DFT results

With r2SCAN, we obtain for NdFe4Al8 [I4/mmm] a real dielectric function ε1(633 nm) of 0.11 and an imaginary part of the dielectric function at 633 nm of 19.

With r2SCAN, we obtain for MgNi2Ir [Cmmm] a real dielectric function ε1(633 nm) of -10 and an imaginary part of the dielectric function at 633 nm of 19.

Calculations on Sr2Pt3Zn4 [Cmce] with r2SCAN yield a real dielectric function ε1(633 nm) of -4.1 and an imaginary part of the dielectric function at 633 nm of 16.

Calculations on Sr2Pt4CuAl3 [P-4m2] with r2SCAN yield a real dielectric function ε1(633 nm) of -6.9 and an imaginary part of the dielectric function at 633 nm of 14.

Calculations on Ba2Ga3Al6 [P-62m] with r2SCAN yield a real dielectric function ε1(633 nm) of 3.5 and an imaginary part of the dielectric function at 633 nm of 37.

With r2SCAN, we obtain for Pt2FeGa [P4/mmm] a real dielectric function ε1(633 nm) of 4.4 and an imaginary part of the dielectric function at 633 nm of 27.

With r2SCAN, we obtain for Sr2PdPt [P21/m] a real dielectric function ε1(633 nm) of 0.86 and an imaginary part of the dielectric function at 633 nm of 13.

Calculations on Y3Pd2PtIn3 [P-62m] with r2SCAN yield a real dielectric function ε1(633 nm) of 1.4 and an imaginary part of the dielectric function at 633 nm of 18.

Calculations on AgAuNb2S4 [P-3m1] with r2SCAN yield a real dielectric function ε1(633 nm) of 9.5 and an imaginary part of the dielectric function at 633 nm of 13.

Calculations on In2BiSe [I41/amd] with r2SCAN+rVV10 yield a real dielectric function ε1(633 nm) of 5.6 and an imaginary part of the dielectric function at 633 nm of 23.

With r2SCAN, we obtain for ZrRh5Si [P4/mmm] a real dielectric function ε1(633 nm) of -1.2 and an imaginary part of the dielectric function at 633 nm of 20.

Calculations on Mg5Ag2Ga5 [C2/m] with r2SCAN yield a real dielectric function ε1(633 nm) of -16 and an imaginary part of the dielectric function at 633 nm of 29.